First-principles data

Formula, Space group, Case, Method, Remark, Result, experimental value
ordered Ge0.25Si0.75, P-6m2, +1.5% biaxial strain in the (11-20) plane, GW (G₀W₀@PBE), -, calculated Eg (direct) 1.214 eV, -
Ba2LaNbO6, C2/m, -3.6% biaxial strain in the (001) plane, PW91, -, electron effective mass m* 0.82 m_0, -
Be12V, I4/mmm, -1% biaxial strain in the (001) plane, PBEsol, -, lattice constant a 7.147 angstrom; c-axis length 4.161 angstrom; volumetric mass density 2.486 g/cm^3; avg. NN distance rNN 2.139 angstrom; shortest V–neighbor distance in the first coordination shell 2.492 angstrom; maximum first-shell bond length around vanadium 2.732 angstrom, "unstrained Be12V (I4/mmm): density = 2.39 g/cm³ (298 K); unstrained Be12V (ThMn12 type, I4/mmm): a = 7.278, c = 4.212 Å"
BiScO3, R3c, -1% biaxial strain in the (0001) plane, HSE06, -, calculated Eg (direct) 4.330 eV, -
zinc-blende MnN, -, -, PET-OMat-S (machine-learned potential), without LO-TO splitting, highest optical phonon frequency at Γ 550 1/cm, -
ordered Sn0.5Ge0.5N, R3m, -, PET-OMat-S (machine-learned potential), -, single-crystal elastic constant C11 204.0 GPa; single-crystal elastic constant C12 63.49 GPa; single-crystal elastic constant C13 -0.82 GPa; single-crystal elastic constant C33 -1.63 GPa; single-crystal elastic constant C44 -0.15 GPa, -
GaSe, -, sheet, PW91, -, calculated Eg (direct) 1.903 eV, -
In2NAs, Pmn21, +3.6% biaxial strain in the (001) plane, PBE+D3(BJ), -, wavenumber of the lowest-lying optical phonon at the Brillouin zone centre (negative if imaginary) 39.73 1/cm, -